Calculated properties

At the r2SCAN meta-GGA level, Wadsley–Roth Nb12WO33 (remark: signs depend on the cell's orientation) shows an electronic contribution to the electro-optic coefficient r22 of -1.05 pm/V, an electronic contribution to the electro-optic coefficient r61 of -0.07 pm/V, an electronic contribution to the electro-optic coefficient r32 of -0.22 pm/V, an electronic contribution to the electro-optic coefficient r12 of -0.07 pm/V, an electronic contribution to the electro-optic coefficient r43 of -0.23 pm/V and an electronic contribution to the electro-optic coefficient r41 of 0.03 pm/V.